| compound | system | method | remark | segregation energy from the film's middle (negative if favorable) [eV per Al] |
|---|---|---|---|---|
| a free-standing (101) film of 6 cation layers cut from tetragonal (P42/nmc) HfO2 | indexed on a 3.6 × 3.6 × 5.2 Å cell, bare, doped with 2 Al for Hf and 1 O vacancy per 45 Å² cell, dopants in the second cation layer | PBEsol on r2SCAN+rVV10 geometries | the same calculation in r2SCAN+rVV10 missed its lab check; the doped film is only metastable; the doped film is only metastable with the dopants in the middle | -0.514 |
| isolated slab with 6 metal-atom layers built from bulk P42/nmc ZrO2 in the (101) orientation | indexed on a 3.6 × 3.6 × 5.2 Å cell, bare, doped with 1 Al for Zr and 1 interstitial H per 45 Å² cell, dopants in the second cation layer | r2SCAN+rVV10 | this method missed its lab check; the doped film is only metastable with the dopants in the middle | -0.508 |